Formula; Case; Theory; Remark; Result
amorphous InGaO_x (In/Ga = 1/5); "Ga atom (bonded to 5 O; 2.95 Å from the defect) at an O vacancy with two H 3.9 and 4.1 Å away (charge 0; as two H on metals; the missing O was bonded to 3 Ga; the metals nearest to the vacant site are Ga at 2.1 Å, Ga at 2.1 Å, Ga at 2.8 Å, Ga at 2.9 Å and Ga at 2.9 Å)"; r2SCAN meta-GGA; "such values missed their lab check; a learned potential made the glass; includes a lasting rearrangement of the glass"; "quadrupole coupling C_Q of ⁷¹Ga 10.7 MHz; field-gradient asymmetry η 0.37"
amorphous In-Ga-Zn-O (In:Ga:Zn = 1:4:1); "Ga atom (bonded to 4 O; 3.84 Å from the defect) at an O vacancy holding two H (charge +2; as one H on metal and a hydroxyl; the missing O was bonded to 2 Ga and 1 Zn; nearest metals Ga at 1.8 Å, Ga at 1.9 Å, Zn at 2.6 Å, Ga at 2.9 Å and Ga at 3.7 Å)"; HSE06 on r2SCAN geometries; "such values missed their lab check; a learned potential made the glass"; quadrupole coupling C_Q of ⁷¹Ga 22.0 MHz
amorphous GaZnO_x (Ga/Zn = 2/1); Ga atom (bonded to 4 O at 1.83 to 1.86 Å), sample 4, generated by quenching, no defect introduced; LAK on r2SCAN geometries; "such values missed their lab check; a learned potential made the glass"; quadrupole coupling C_Q of ⁷¹Ga -12.5 MHz
amorphous In-Ga oxide (In:Ga = 1:2); "Ga atom (with a share of the trapped electrons; neighbours O at 1.86, 1.93 and 2.12 Å; nearest metal In at 2.74 Å; 1.73 Å from the defect) at an O vacancy holding one H (charge -1; as H on metal; the missing O was bonded to 1 In and 2 Ga; nearest metals Ga at 1.7 Å, Ga at 1.9 Å, In at 2.2 Å, In at 3.2 Å and Ga at 3.5 Å)"; LAK on r2SCAN geometries; "such values missed their lab check; a learned potential made the glass; the structure isn't a minimum in HSE06; metals trap two of the electrons, and in HSE06 such forms are almost never as stable as charge +1"; "quadrupole coupling C_Q of ⁷¹Ga -37.1 MHz; field-gradient asymmetry η 0.55"